First-principles data

Sc$_4$AsPS$_2$ (P2/m, #10); r2SCAN; reflectance at 450 nm: 32 %; reflectance at 550 nm: 27 %; reflectance at 633 nm: 23 %; reflectance at 650 nm: 22 %
TiAu9 (C2/m); r2SCAN; reflectance at 450 nm: 63 %; reflectance at 550 nm: 70 %; reflectance at 633 nm: 71 %; reflectance at 650 nm: 70 %
Hf$_7$B$_6$CN$_2$ (Cmmm, #65); r2SCAN; reflectance at 450 nm: 52 %; reflectance at 550 nm: 47 %; reflectance at 633 nm: 48 %; reflectance at 650 nm: 50 %
Ca$_2$Cu$_3$Si (R-3m, #166); r2SCAN; reflectance at 450 nm: 53 %; reflectance at 550 nm: 71 %; reflectance at 633 nm: 74 %; reflectance at 650 nm: 73 %
NbIrGa (P-62m, #189); r2SCAN; reflectance at 450 nm: 57 %; reflectance at 550 nm: 56 %; reflectance at 633 nm: 55 %; reflectance at 650 nm: 55 %
Au$_5$Si (Cm, #8); r2SCAN; reflectance at 450 nm: 58 %; reflectance at 550 nm: 67 %; reflectance at 633 nm: 67 %; reflectance at 650 nm: 67 %
ordered Mg$_{0.25}$Zn$_{0.75}$Cu (P4/mmm, #123); r2SCAN; reflectance at 450 nm: 45 %; reflectance at 550 nm: 49 %; reflectance at 633 nm: 90 %; reflectance at 650 nm: 93 %
NbMn (Pm-3m); r2SCAN; reflectance at 450 nm: 62 %; reflectance at 550 nm: 64 %; reflectance at 633 nm: 64 %; reflectance at 650 nm: 63 %
V4FeGaC2 (P-6m2); r2SCAN; reflectance at 450 nm: 51 %; reflectance at 550 nm: 52 %; reflectance at 633 nm: 57 %; reflectance at 650 nm: 58 %
Mg$_2$InSn$_2$ (Cmmm, #65); r2SCAN; reflectance at 450 nm: 76 %; reflectance at 550 nm: 71 %; reflectance at 633 nm: 60 %; reflectance at 650 nm: 61 %
YNiBN (P4/nmm, #129); r2SCAN; reflectance at 450 nm: 32 %; reflectance at 550 nm: 36 %; reflectance at 633 nm: 28 %; reflectance at 650 nm: 27 %
Ce$_2$MgNi$_2$ (P4/mbm, #127); r2SCAN; reflectance at 450 nm: 54 %; reflectance at 550 nm: 54 %; reflectance at 633 nm: 56 %; reflectance at 650 nm: 56 %
Ba$_2$Au$_2$SnAs (P-6m2, #187); r2SCAN; reflectance at 450 nm: 37 %; reflectance at 550 nm: 41 %; reflectance at 633 nm: 46 %; reflectance at 650 nm: 46 %
SrLaPd$_2$Sb$_2$ (P6$_3$/mmc, #194); r²SCAN+rVV10; reflectance at 450 nm: 39 %; reflectance at 550 nm: 41 %; reflectance at 633 nm: 43 %; reflectance at 650 nm: 43 %
La$_2$Pt$_4$SbAs$_3$ (P-4m2, #115); r2SCAN; reflectance at 450 nm: 45 %; reflectance at 550 nm: 47 %; reflectance at 633 nm: 47 %; reflectance at 650 nm: 47 %
Mg$_6$Rh$_5$Cu (Immm, #71); r2SCAN; reflectance at 450 nm: 56 %; reflectance at 550 nm: 62 %; reflectance at 633 nm: 63 %; reflectance at 650 nm: 63 %